DFT (r2SCAN) gives AlB2-type scandium diboride (spin-orbit: if heavy) a phonon-limited resistivity at 300 K along the best direction in r2SCAN, with any correction for spin-orbit coupling of 8.37 μΩ cm, a ratio of the highest to the lowest resistivity by direction in r2SCAN, with any correction for spin-orbit coupling of 1.11, a phonon-limited resistivity at 77 K by Ziman's formula in r2SCAN, with any correction for spin-orbit coupling of 0.22 μΩ cm, a rise of the phonon-limited resistivity with temperature at 300 K of 0.556 % per K, a Drude lifetime of the electrons at 300 K in r2SCAN, with any correction for spin-orbit coupling of 18.2 fs and a plasma energy in r2SCAN, with any correction for spin-orbit coupling of 5.57 eV.